Computed values

| compound | system | method | remark | result |
|---|---|---|---|---|
| pristine W(110) | tetrakis(dimethylamido)hafnium adsorbed on a full inhibitor layer of acetone (bound by acetone → C3H5O* + ½ H2; 4.7 per nm²), less one molecule per cell,, 1.48 nm² of surface per supercell | r2SCAN+rVV10 | - | shortest distance from the molecule's H to the surface's W 2.73 Å; height of the precursor's Hf above the undisturbed layer's top heavy atom 2.8 Å; net Bader charge of the adsorbed molecule -0.01 e |
| pristine Cu(111) | reaction [C4H7O2]* + Ru(EtCp)2 → EtCp* + [C4H7O2]Ru(EtCp)* (Ru(EtCp)2 = bis(ethylcyclopentadienyl)ruthenium) at a full inhibitor layer of butanoic acid (bound by nPrCOOH → C4H7O2* + ½ H2; 6.1 per nm²), 1.48 nm² of surface per supercell | r2SCAN+rVV10 | not checked against measurements; a surface atom is drawn up, over an unknown barrier; from a constrained structure, not a true saddle | transition-state energy (relative to the separated reactants) 7.07 eV; activation barrier (from the adsorbed state) 7.59 eV |
| bare TiN(100) | iodoethane adsorbed, 1.16 nm² cell | r2SCAN+rVV10 | - | change in the cell's dipole moment on adsorption (positive if its positive end points outward) 0.18 e Å; change in work function on adsorption -0.29 eV; zero-point correction to the adsorption energy 0.00 eV; harmonic entropy of adsorption (250 °C, 1 bar) -155 J/(mol K) |
| amorphous HfO2 with 6.7 OH per 100 Å² of surface | reaction O-[C8H11O2Si]* + HfCp(NMe2)3 → O-Hf(C5H5)(NMe2)2* + [C8H11O2Si]NMe2* (HfCp(NMe2)3 = (cyclopentadienyl)tris(dimethylamido)hafnium) at a full inhibitor layer of trimethoxy(phenyl)silane (bound by SiPh(OMe)3 + H* → SiC8H11O2* + CH4O; 2.5 per nm²), less one molecule per cell,, supercell area 1.19 nm², p_gas = 10 Pa | transition-state theory on ωB97M-V//r2SCAN+rVV10 | not checked against measurements; a spectator ligand has slipped on or left its metal; an unconfirmed saddle; one patch of a glass that a learned potential made; other bonds change too; the product can fall back, so it assumes a further step that takes 1 s; the reference layer relaxed to a lower form; with estimated vibrations | log10 of the net rate per site in s⁻¹, ignoring competing reactions (150 °C) -24.6; log10 of the net rate per site in s⁻¹, ignoring competing reactions (250 °C) -23.2; log10 of the net rate per site in s⁻¹, ignoring competing reactions (350 °C) -22.3 |
| pristine Ru(0001) | reaction RuO4 → RuO3* + O* at a full inhibitor layer of butanoic acid (bound by nPrCOOH → C4H7O2* + ½ H2; 6.3 per nm²), less one molecule per cell,, 1.57 nm² of surface per supercell | optB88-vdW//r2SCAN+rVV10 | not checked against measurements; the inhibitors move aside, over an unknown barrier; the top may be a constrained point on the way into the layer | transition-state energy (relative to the separated reactants) -0.19 eV; shift of the transition-state energy by the inhibitor (inhibited less uninhibited surface, each at its best site) 4.37 eV |
| (101) face of α-cristobalite (SiO2) bearing 4.9 NH2 groups per square nanometer | reaction N-H* + MoOCl4 → N-MoCl4(OH)*, 1.63 nm² of surface per supercell | r2SCAN+rVV10 | other bonds change too; the saddle may be that of another motion; the slab has a lower form; the surface is metastable, as it has a lower form | H-O distance at the transition state (a bond that the reaction forms) 0.97 Å; Mo-N distance at the transition state (a bond that the reaction forms) 1.93 Å; N-H distance at the transition state (a bond that the reaction breaks) 2.68 Å; lower bound on the transition state's imaginary frequency 156 cm-1 |